[PBE] PbCaTe2 (P4/mmm, no. 123): cell parameter a = 4.589 Å, lattice parameter c = 6.481 Å
[PBE] InAl7P6As2 (C2, no. 5), Ru_Al center (site 4 of 4), 1/14 substitution: cell parameter a = 22.94 Å, lattice parameter b = 5.638 Å, lattice parameter c = 5.609 Å, average distance from the dopant site to its 4 nearest neighbors = 2.328 Å, volumetric strain based on volume per atom = -0.578 %